r2SCAN meta-GGA run on amorphous Ga-Zn oxide (Ga:Zn = 1:2), O atom (bonded to 2 Ga and 1 Zn; 3.20 Å from the defect) at interstitial H (charge -1; as a hydroxyl; nearest metals Zn at 2.4 Å, Zn at 2.4 Å, Zn at 2.7 Å, Zn at 2.9 Å and Ga at 3.3 Å) (remark: such values missed their lab check; a learned potential made the glass; metals trap two of the electrons, and in HSE06 such forms are almost never as stable as charge +1; includes a lasting rearrangement of the glass) finished: ¹⁷O quadrupolar coupling constant C_Q = 5.42 MHz, quadrupole asymmetry parameter η = 0.64
HSE06 on r²SCAN geometries run on a-Ga2O3, O atom (bonded to 3 Ga; 2.79 Å from the defect) (the higher in coupling of 2 such) at an O vacancy holding one H (charge +1; as H on metal; the missing O was bonded to 3 Ga; nearest metals Ga at 1.9 Å, Ga at 2.2 Å, Ga at 2.2 Å, Ga at 3.2 Å and Ga at 3.4 Å) (remark: such values missed their lab check; a learned potential made the glass) finished: ¹⁷O quadrupolar coupling constant C_Q = 6.64 MHz
LAK on r²SCAN geometries run on amorphous mixed oxide of indium, gallium and zinc in the atomic proportions 3:2:1, O atom (bonded to 1 In and 2 Ga; 3.52 Å from the defect) at interstitial H (charge -1; as H on metal; nearest metals Zn at 1.7 Å, In at 2.0 Å, Ga at 3.0 Å, In at 3.3 Å and Zn at 3.4 Å) (remark: such values missed their lab check; a learned potential made the glass; usually not the lowest form at this charge; includes a lasting rearrangement of the glass) finished: ¹⁷O quadrupolar coupling constant C_Q = 4.35 MHz
HSE06 on r²SCAN geometries run on amorphous indium-zinc oxide (1:3 In:Zn), O atom (bonded to 3 In and 1 Zn at 1.88 to 2.36 Å), quenched structure 6, no defects (remark: such values missed their lab check; a learned potential made the glass) finished: ¹⁷O quadrupolar coupling constant C_Q = 3.09 MHz
r2SCAN meta-GGA run on amorphous In-Ga-Zn oxide (In:Ga:Zn = 1:2:1), O atom (bonded to 1 In, 2 Ga and 1 Zn; 3.69 Å from the defect) at an O vacancy (charge 0; the missing O was bonded to 2 Ga and 1 Zn; nearest metals Ga at 1.6 Å, Ga at 1.9 Å, Zn at 2.6 Å, Ga at 3.0 Å and Ga at 3.1 Å) (remark: such values missed their lab check; a learned potential made the glass) finished: ¹⁷O quadrupolar coupling constant C_Q = 1.33 MHz, quadrupole asymmetry parameter η = 0.46
LAK on r²SCAN geometries run on amorphous mixed oxide of indium, gallium and zinc in the atomic proportions 1:3:6, O atom (bonded to 1 Ga and 3 Zn; 3.65 Å from the defect) at interstitial H (charge -1; as a hydroxyl; nearest metals Zn at 2.4 Å, Zn at 2.4 Å, Ga at 2.6 Å, In at 2.7 Å and Ga at 3.0 Å) (remark: such values missed their lab check; a learned potential made the glass; metals trap two of the electrons, and in HSE06 such forms are almost never as stable as charge +1; includes a lasting rearrangement of the glass) finished: ¹⁷O quadrupolar coupling constant C_Q = 2.48 MHz
LAK on r²SCAN geometries run on amorphous In-Zn oxide (In:Zn = 1:2), O atom (bonded to 2 In and 2 Zn; to 2 In and 3 Zn without the defect; 3.14 Å from the defect) at an O vacancy (charge 0; the missing O was bonded to 2 In and 2 Zn; nearest metals Zn at 2.1 Å, Zn at 2.2 Å, In at 2.3 Å, In at 2.6 Å and Zn at 3.3 Å) (remark: such values missed their lab check; a learned potential made the glass; the sign means little, as η is near 1) finished: ¹⁷O quadrupolar coupling constant C_Q = -2.64 MHz
LAK on r²SCAN geometries run on amorphous indium-gallium oxide (2:1 In:Ga), O atom (bonded to 2 In and 1 Ga; 3.30 Å from the defect) at interstitial H (charge +1; as a hydroxyl; nearest metals Ga at 2.4 Å, In at 2.6 Å, Ga at 2.8 Å, Ga at 2.9 Å and In at 3.0 Å) (remark: such values missed their lab check; a learned potential made the glass) finished: ¹⁷O quadrupolar coupling constant C_Q = 3.82 MHz
r2SCAN meta-GGA run on amorphous indium-gallium oxide (1:2 In:Ga), O atom (bonded to 3 Ga; 2.91 Å from the defect) at an O vacancy (charge +2; the missing O was bonded to 3 Ga; nearest metals Ga at 2.1 Å, Ga at 2.4 Å, Ga at 2.5 Å, In at 3.2 Å and Ga at 3.3 Å) (remark: such values missed their lab check; a learned potential made the glass) finished: ¹⁷O quadrupolar coupling constant C_Q = 5.18 MHz, quadrupole asymmetry parameter η = 0.73
HSE06 on r²SCAN geometries run on amorphous mixed oxide of indium, gallium and zinc in the atomic proportions 2:1:3, O atom (bonded to 1 In and 3 Zn at 1.95 to 2.15 Å), quenched structure 5, no defects (remark: such values missed their lab check; a learned potential made the glass; the sign means little, as η is near 1) finished: ¹⁷O quadrupolar coupling constant C_Q = -3.05 MHz
HSE06 on r²SCAN geometries run on amorphous InGaZnO4 of low density (4.75 g/cm³), O atom (bonded to 1 Ga and 3 Zn; to 1 Ga and 2 Zn without the defect; 3.57 Å from the defect) at an O vacancy with one H 4.1 Å away (charge +1; as H on metal; the missing O was bonded to 2 Ga and 1 Zn; the metals nearest to the vacant site are Zn at 2.0 Å, Ga at 2.5 Å, Ga at 3.3 Å, In at 3.6 Å and In at 3.7 Å) (remark: such values missed their lab check; a learned potential made the glass; includes a lasting rearrangement of the glass; the sign means little, as η is near 1) finished: ¹⁷O quadrupolar coupling constant C_Q = 3.81 MHz
HSE06 on r²SCAN geometries run on amorphous In-Zn oxide (In:Zn = 5:1), O atom (bonded to 3 In; 3.79 Å from the defect) at interstitial H (charge +1; as a hydroxyl; nearest metals In at 2.6 Å, In at 2.7 Å, In at 2.7 Å, In at 2.8 Å and In at 2.8 Å) (remark: such values missed their lab check; a learned potential made the glass) finished: ¹⁷O quadrupolar coupling constant C_Q = 6.13 MHz
HSE06 on r²SCAN geometries run on amorphous In2O3, O atom (bonded to 4 In at 2.17 to 2.46 Å), defect-free, quenched sample 7 (remark: such values missed their lab check; a learned potential made the glass) finished: ¹⁷O quadrupolar coupling constant C_Q = 3.70 MHz
LAK on r²SCAN geometries run on amorphous gallium-zinc oxide (2:1 Ga:Zn), O atom (bonded to 1 Ga and 3 Zn; to 1 Ga and 2 Zn without the defect; 3.58 Å from the defect) at an O vacancy (charge +2; the missing O was bonded to 2 Ga and 1 Zn; nearest metals Ga at 2.3 Å, Zn at 2.3 Å, Ga at 2.4 Å, Ga at 3.1 Å and Ga at 3.4 Å) (remark: such values missed their lab check; a learned potential made the glass) finished: ¹⁷O quadrupolar coupling constant C_Q = 3.24 MHz
HSE06 on r²SCAN geometries run on amorphous mixed oxide of indium, gallium and zinc in the atomic proportions 3:1:1, O atom (bonded to 3 In and 1 Zn at 1.88 to 2.19 Å), quenched structure 8, no defects (remark: such values missed their lab check; a learned potential made the glass; the sign means little, as η is near 1) finished: ¹⁷O quadrupolar coupling constant C_Q = -1.53 MHz
r2SCAN meta-GGA run on amorphous gallium-zinc oxide (1:5 Ga:Zn), O atom (bonded to 4 Zn; 3.88 Å from the defect) at interstitial H (charge +1; as a hydroxyl; nearest metals Zn at 2.5 Å, Ga at 2.5 Å, Zn at 2.5 Å, Zn at 2.6 Å and Zn at 2.7 Å) (remark: such values missed their lab check; a learned potential made the glass) finished: ¹⁷O quadrupolar coupling constant C_Q = -1.66 MHz, quadrupole asymmetry parameter η = 0.03
r2SCAN meta-GGA run on amorphous In-Ga-Zn oxide (In:Ga:Zn = 2:3:1), O atom (bonded to 1 In, 2 Ga and 1 Zn; 3.85 Å from the defect) at interstitial H (charge +1; as a hydroxyl; nearest metals Ga at 2.4 Å, Ga at 2.6 Å, In at 2.7 Å, Ga at 2.8 Å and Ga at 3.0 Å) (remark: such values missed their lab check; a learned potential made the glass; the sign means little, as η is near 1) finished: ¹⁷O quadrupolar coupling constant C_Q = 2.23 MHz, quadrupole asymmetry parameter η = 0.98
HSE06 on r²SCAN geometries run on amorphous indium-gallium oxide (1:5 In:Ga), O atom (bonded to 2 In and 1 Ga; 3.79 Å from the defect) at interstitial H (charge -1; as H on metal; nearest metals Ga at 1.5 Å, Ga at 2.2 Å, Ga at 2.6 Å, Ga at 3.2 Å and Ga at 3.3 Å) (remark: such values missed their lab check; a learned potential made the glass; usually not the lowest form at this charge; the sign means little, as η is near 1) finished: ¹⁷O quadrupolar coupling constant C_Q = -3.97 MHz
LAK on r²SCAN geometries run on amorphous mixed oxide of indium, gallium and zinc in the atomic proportions 2:1:2, O atom (bonded to 1 In and 2 Zn; 3.43 Å from the defect) at an O vacancy holding one H (charge +1; as H on metal; the missing O was bonded to 2 In and 1 Ga; nearest metals In at 2.0 Å, Ga at 2.0 Å, In at 2.1 Å, Ga at 3.2 Å and Zn at 3.6 Å) (remark: such values missed their lab check; a learned potential made the glass; includes a lasting rearrangement of the glass) finished: ¹⁷O quadrupolar coupling constant C_Q = -1.37 MHz
HSE06 on r²SCAN geometries run on amorphous indium-gallium oxide (1:1 In:Ga), O atom (bonded to 2 In and 1 Ga at 1.86 to 2.18 Å), quenched structure 8, no defects (remark: such values missed their lab check; a learned potential made the glass) finished: ¹⁷O quadrupolar coupling constant C_Q = 5.68 MHz
r2SCAN meta-GGA run on amorphous In-Ga-Zn oxide (In:Ga:Zn = 1:4:1), O atom (bonded to 2 Ga and 1 Zn at 1.80 to 2.19 Å), defect-free, quenched sample 4 (remark: such values missed their lab check; a learned potential made the glass) finished: ¹⁷O quadrupolar coupling constant C_Q = 6.34 MHz, quadrupole asymmetry parameter η = 0.09
r2SCAN meta-GGA run on amorphous mixed oxide of indium, gallium and zinc in the atomic proportions 4:1:1, O atom (bonded to 2 In and 1 Ga; 2.86 Å from the defect) at interstitial H (charge +1; as a hydroxyl; nearest metals Zn at 2.4 Å, Zn at 2.5 Å, In at 2.6 Å, Ga at 2.6 Å and Ga at 2.8 Å) (remark: such values missed their lab check; a learned potential made the glass) finished: ¹⁷O quadrupolar coupling constant C_Q = 4.35 MHz, quadrupole asymmetry parameter η = 0.72
r2SCAN meta-GGA run on amorphous In-Zn oxide (In:Zn = 1:5), O atom (bonded to 4 Zn; 3.95 Å from the defect) at interstitial H (charge +1; as a hydroxyl; nearest metals Zn at 2.4 Å, Zn at 2.4 Å, Zn at 2.6 Å, Zn at 2.6 Å and In at 2.7 Å) (remark: such values missed their lab check; a learned potential made the glass) finished: ¹⁷O quadrupolar coupling constant C_Q = -2.89 MHz, quadrupole asymmetry parameter η = 0.29
r2SCAN meta-GGA run on amorphous indium-gallium oxide (3:1 In:Ga), O atom (bonded to 4 In; 3.70 Å from the defect) at an O vacancy holding two H (charge 0; as two H on metals; the missing O was bonded to 3 In and 1 Ga; nearest metals In at 2.1 Å, Ga at 2.2 Å, In at 2.3 Å, In at 2.4 Å and In at 3.3 Å) (remark: such values missed their lab check; a learned potential made the glass) finished: ¹⁷O quadrupolar coupling constant C_Q = -1.69 MHz, quadrupole asymmetry parameter η = 0.72